{"compound": "pristine (-111) facet of m-ZrO₂", "system": "surface O atom (bonded to 2 Zr, and to Hf of the adsorbate; 0.1 Å above the adsorbate-free surface's top heavy atom) beside intact adsorbed Hf(NEtMe)4, 0.75 nm⁻² coverage", "method": "r²SCAN+rVV10", "O-Zr bond length (min) [Å]": 2.08, "longest O-Zr bond distance [Å]": 2.18, "O(surface)-Hf(adsorbate) bond distance [Å]": 2.15}